Simulation summary

Task: estimate the HSE06 result for USrRbCl6 in P-31c, trigonal.
Answer: sizes of the largest moments within atomic spheres (U) 2.72 μB

Task: estimate the r²SCAN result for Rh3Hf2Mg in P4/mmm, tetragonal.
Answer: volume 17 Å³/atom

Q: What does r2SCAN+rVV10 give for CoCs5O2Te in P4/mmm, tetragonal?
A: The nearest neighbours (Co–O) is 1.73 Å, the nearest neighbours (Cs–O) is 2.98 Å and the nearest neighbours (Cs–Te) is 3.96 Å.

Task: estimate the r2SCAN + SOC result for MnGeSe3 in R-3, rhombohedral.
Answer: magnetic anisotropy constant -1.75 MJ/m³, magnetic anisotropy energy -1.2 meV per magnetic atom and spin magnetisation 0.41 T